Relaxed structures from a DFT study of TiO2 (P42/mnm); rutile-type structure, in shear on (010) along [001]

They can include metastable forms, forms that only their symmetry keeps from distorting, and reference structures, such as a clean host or a free molecule. Many lattices were held, and may come from another functional.

The crystal (TiO2), relaxed in r2SCAN with its shear strain held at 1.4% and its other strains free:
{"group": "P2_1/c", "cell": {"a": 2.952, "b": 4.596, "c": 5.429, "beta": 122.14}, "sites": [["O", "4e", 0.3067, 0.6954, 0.3047], ["Ti", "2a", 0, 0, 0]]}

The crystal (TiO2), relaxed in r2SCAN with its shear strain held at 3.5% and its other strains free:
{"group": "P2_1/c", "cell": {"a": 2.951, "b": 4.596, "c": 5.381, "beta": 121.24}, "sites": [["O", "4e", 0.3096, 0.6954, 0.3046], ["Ti", "2a", 0, 0, 0]]}

The crystal (TiO2), relaxed in r2SCAN with its shear strain held at 7% and its other strains free:
{"group": "P2_1/c", "cell": {"a": 2.946, "b": 4.597, "c": 5.307, "beta": 119.63}, "sites": [["O", "4e", 0.1855, 0.1953, 0.6957], ["Ti", "2d", 0.5, 0, 0.5]]}

The crystal (TiO2), relaxed in r2SCAN with its shear strain held at 10.5% and its other strains free:
{"group": "P2_1/c", "cell": {"a": 2.938, "b": 4.597, "c": 5.242, "beta": 117.93}, "sites": [["O", "4e", 0.1808, 0.1951, 0.6963], ["Ti", "2d", 0.5, 0, 0.5]]}

The crystal (TiO2), relaxed in r2SCAN with its shear strain held at 14% and its other strains free:
{"group": "P2_1/c", "cell": {"a": 2.928, "b": 4.598, "c": 5.186, "beta": 116.13}, "sites": [["O", "4e", 0.3236, 0.695, 0.303], ["Ti", "2a", 0, 0, 0]]}

The crystal (TiO2), relaxed in r2SCAN with its shear strain held at 17.5% and its other strains free:
{"group": "P2_1/c", "cell": {"a": 2.915, "b": 4.6, "c": 5.139, "beta": 114.25}, "sites": [["O", "4e", 0.3284, 0.6951, 0.3022], ["Ti", "2a", 0, 0, 0]]}

The crystal (TiO2), relaxed in r2SCAN with its shear strain held at 21% and its other strains free:
{"group": "P2_1/c", "cell": {"a": 2.9, "b": 4.604, "c": 5.101, "beta": 112.29}, "sites": [["O", "4e", 0.1661, 0.1955, 0.1981], ["Ti", "2b", 0.5, 0, 0]]}

The crystal (TiO2), relaxed in r2SCAN with its shear strain held at 24.5% and its other strains free:
{"group": "P2_1/c", "cell": {"a": 2.882, "b": 4.612, "c": 5.07, "beta": 110.26}, "sites": [["O", "4e", 0.3403, 0.6963, 0.3019], ["Ti", "2a", 0, 0, 0]]}

The crystal (TiO2), relaxed in r2SCAN with its shear strain held at 28% and its other strains free:
{"group": "P2_1/c", "cell": {"a": 2.863, "b": 4.622, "c": 5.049, "beta": 108.18}, "sites": [["O", "4e", 0.3479, 0.6975, 0.3025], ["Ti", "2a", 0, 0, 0]]}

The crystal (TiO2), relaxed in r2SCAN with its shear strain held at 35% and its other strains free:
{"group": "P2_1/c", "cell": {"a": 2.814, "b": 4.673, "c": 5.018, "beta": 103.9}, "sites": [["O", "4e", 0.3697, 0.1998, 0.8058], ["Ti", "2a", 0, 0, 0]]}

The crystal (TiO2), relaxed in r2SCAN with its shear strain held at 38.5% and its other strains free:
{"group": "P2_1/c", "cell": {"a": 2.786, "b": 4.741, "c": 5.011, "beta": 101.69}, "sites": [["O", "4e", 0.3887, 0.1974, 0.8083], ["Ti", "2a", 0, 0, 0]]}

The crystal (TiO2), relaxed in r2SCAN with its shear strain held at 36.75% and its other strains free:
{"group": "P2_1/c", "cell": {"a": 2.8, "b": 4.708, "c": 5.012, "beta": 102.8}, "sites": [["O", "4e", 0.3793, 0.1985, 0.807], ["Ti", "2a", 0, 0, 0]]}

The crystal (TiO2), relaxed in r2SCAN with its shear strain held at 33.44% and its other strains free:
{"group": "P2_1/c", "cell": {"a": 2.825, "b": 4.674, "c": 5.014, "beta": 104.89}, "sites": [["O", "4e", 0.1361, 0.6964, 0.1974], ["Ti", "2d", 0.5, 0, 0.5]]}

The crystal (TiO2), relaxed in r2SCAN with its shear strain held at 31.5% and its other strains free:
{"group": "P2_1/c", "cell": {"a": 2.839, "b": 4.65, "c": 5.027, "beta": 106.06}, "sites": [["O", "4e", 0.3576, 0.1975, 0.8029], ["Ti", "2a", 0, 0, 0]]}

The crystal (TiO2), relaxed in PBEsol with its shear strain held at 1.4% and its other strains free:
{"group": "P2_1/c", "cell": {"a": 2.939, "b": 4.591, "c": 5.418, "beta": 122.04}, "sites": [["O", "4e", 0.3067, 0.6956, 0.3045], ["Ti", "2a", 0, 0, 0]]}

The crystal (TiO2), relaxed in PBEsol with its shear strain held at 3.5% and its other strains free:
{"group": "P2_1/c", "cell": {"a": 2.937, "b": 4.591, "c": 5.37, "beta": 121.13}, "sites": [["O", "4e", 0.1901, 0.1957, 0.1956], ["Ti", "2b", 0.5, 0, 0]]}

The crystal (TiO2), relaxed in PBEsol with its shear strain held at 7% and its other strains free:
{"group": "P2_1/c", "cell": {"a": 2.932, "b": 4.591, "c": 5.295, "beta": 119.54}, "sites": [["O", "4e", 0.1848, 0.1957, 0.6958], ["Ti", "2d", 0.5, 0, 0.5]]}

The crystal (TiO2), relaxed in PBEsol with its shear strain held at 10.5% and its other strains free:
{"group": "P2_1/c", "cell": {"a": 2.924, "b": 4.591, "c": 5.231, "beta": 117.82}, "sites": [["O", "4e", 0.1796, 0.1958, 0.6962], ["Ti", "2d", 0.5, 0, 0.5]]}

The crystal (TiO2), relaxed in PBEsol with its shear strain held at 14% and its other strains free:
{"group": "P2_1/c", "cell": {"a": 2.913, "b": 4.59, "c": 5.176, "beta": 116.02}, "sites": [["O", "4e", 0.1742, 0.196, 0.6966], ["Ti", "2d", 0.5, 0, 0.5]]}

The crystal (TiO2), relaxed in PBEsol with its shear strain held at 17.5% and its other strains free:
{"group": "P2_1/c", "cell": {"a": 2.9, "b": 4.592, "c": 5.129, "beta": 114.12}, "sites": [["O", "4e", 0.1687, 0.1964, 0.697], ["Ti", "2d", 0.5, 0, 0.5]]}

The crystal (TiO2), relaxed in PBEsol with its shear strain held at 21% and its other strains free:
{"group": "P2_1/c", "cell": {"a": 2.884, "b": 4.594, "c": 5.09, "beta": 112.16}, "sites": [["O", "4e", 0.1624, 0.1973, 0.6971], ["Ti", "2d", 0.5, 0, 0.5]]}

The crystal (TiO2), relaxed in PBEsol with its shear strain held at 24.5% and its other strains free:
{"group": "P2_1/c", "cell": {"a": 2.866, "b": 4.6, "c": 5.06, "beta": 110.12}, "sites": [["O", "4e", 0.3444, 0.6986, 0.3032], ["Ti", "2a", 0, 0, 0]]}

The crystal (TiO2), relaxed in PBEsol with its shear strain held at 28% and its other strains free:
{"group": "P2_1/c", "cell": {"a": 2.846, "b": 4.609, "c": 5.037, "beta": 108.04}, "sites": [["O", "4e", 0.1473, 0.2005, 0.6957], ["Ti", "2d", 0.5, 0, 0.5]]}

The crystal (TiO2), relaxed in PBEsol with its shear strain held at 31.5% and its other strains free:
{"group": "P2_1/c", "cell": {"a": 2.823, "b": 4.623, "c": 5.02, "beta": 105.92}, "sites": [["O", "4e", 0.3631, 0.2027, 0.8062], ["Ti", "2a", 0, 0, 0]]}

The crystal (TiO2), relaxed in PBEsol with its shear strain held at 35% and its other strains free:
{"group": "P2_1/c", "cell": {"a": 2.796, "b": 4.657, "c": 5.005, "beta": 103.75}, "sites": [["O", "4e", 0.3767, 0.2033, 0.8081], ["Ti", "2a", 0, 0, 0]]}

The crystal (TiO2), relaxed in PBEsol with its shear strain held at 38.5% and its other strains free:
{"group": "P2_1/c", "cell": {"a": 2.771, "b": 4.731, "c": 4.985, "beta": 101.61}, "sites": [["O", "4e", 0.3932, 0.1983, 0.8073], ["Ti", "2a", 0, 0, 0]]}

The crystal (TiO2), relaxed in PBEsol with its shear strain held at 33.04% and its other strains free:
{"group": "P2_1/c", "cell": {"a": 2.812, "b": 4.645, "c": 5.007, "beta": 104.98}, "sites": [["O", "4e", 0.3677, 0.2011, 0.8051], ["Ti", "2a", 0, 0, 0]]}

The crystal (TiO2), relaxed in RPBE with its shear strain held at 1.4% and its other strains free:
{"group": "P2_1/c", "cell": {"a": 2.978, "b": 4.687, "c": 5.519, "beta": 121.85}, "sites": [["O", "4e", 0.1922, 0.1941, 0.694], ["Ti", "2d", 0.5, 0, 0.5]]}

The crystal (TiO2), relaxed in RPBE with its shear strain held at 3.5% and its other strains free:
{"group": "P2_1/c", "cell": {"a": 2.977, "b": 4.687, "c": 5.47, "beta": 120.95}, "sites": [["O", "4e", 0.3106, 0.6941, 0.3059], ["Ti", "2a", 0, 0, 0]]}

The crystal (TiO2), relaxed in RPBE with its shear strain held at 7% and its other strains free:
{"group": "P2_1/c", "cell": {"a": 2.972, "b": 4.688, "c": 5.395, "beta": 119.35}, "sites": [["O", "4e", 0.3153, 0.6939, 0.3056], ["Ti", "2a", 0, 0, 0]]}

The crystal (TiO2), relaxed in RPBE with its shear strain held at 10.5% and its other strains free:
{"group": "P2_1/c", "cell": {"a": 2.965, "b": 4.691, "c": 5.331, "beta": 117.63}, "sites": [["O", "4e", 0.3197, 0.6936, 0.3052], ["Ti", "2a", 0, 0, 0]]}

The crystal (TiO2), relaxed in RPBE with its shear strain held at 14% and its other strains free:
{"group": "P2_1/c", "cell": {"a": 2.954, "b": 4.695, "c": 5.277, "beta": 115.82}, "sites": [["O", "4e", 0.324, 0.6933, 0.3046], ["Ti", "2a", 0, 0, 0]]}

The crystal (TiO2), relaxed in RPBE with its shear strain held at 17.5% and its other strains free:
{"group": "P2_1/c", "cell": {"a": 2.942, "b": 4.701, "c": 5.232, "beta": 113.92}, "sites": [["O", "4e", 0.171, 0.1933, 0.6958], ["Ti", "2d", 0.5, 0, 0.5]]}

The crystal (TiO2), relaxed in RPBE with its shear strain held at 21% and its other strains free:
{"group": "P2_1/c", "cell": {"a": 2.928, "b": 4.709, "c": 5.195, "beta": 111.97}, "sites": [["O", "4e", 0.3348, 0.6934, 0.3041], ["Ti", "2a", 0, 0, 0]]}

The crystal (TiO2), relaxed in RPBE with its shear strain held at 24.5% and its other strains free:
{"group": "P2_1/c", "cell": {"a": 2.91, "b": 4.722, "c": 5.167, "beta": 109.94}, "sites": [["O", "4e", 0.3415, 0.6937, 0.3042], ["Ti", "2a", 0, 0, 0]]}

The crystal (TiO2), relaxed in RPBE with its shear strain held at 28% and its other strains free:
{"group": "P2_1/c", "cell": {"a": 2.888, "b": 4.756, "c": 5.143, "beta": 107.84}, "sites": [["O", "4e", 0.3513, 0.6928, 0.3048], ["Ti", "2a", 0, 0, 0]]}

The crystal (TiO2), relaxed in RPBE with its shear strain held at 35% and its other strains free:
{"group": "P2_1/c", "cell": {"a": 2.835, "b": 4.896, "c": 5.12, "beta": 103.49}, "sites": [["O", "4e", 0.3824, 0.1861, 0.8071], ["Ti", "2a", 0, 0, 0]]}

The crystal (TiO2), relaxed in RPBE with its shear strain held at 33.25% and its other strains free:
{"group": "P2_1/c", "cell": {"a": 2.848, "b": 4.85, "c": 5.121, "beta": 104.59}, "sites": [["O", "4e", 0.3727, 0.1883, 0.306], ["Ti", "2c", 0, 0, 0.5]]}

The crystal (TiO2), relaxed in RPBE with its shear strain held at 31.5% and its other strains free:
{"group": "P2_1/c", "cell": {"a": 2.862, "b": 4.813, "c": 5.126, "beta": 105.69}, "sites": [["O", "4e", 0.1355, 0.6902, 0.6946], ["Ti", "2b", 0.5, 0, 0]]}
